First-principles data

DFT-PBEsol gives tetragonal Li2TlGaTe4 (I-4, tetragonal) (remark: without LO-TO splitting) a highest optical phonon frequency at Γ of 343 cm⁻¹.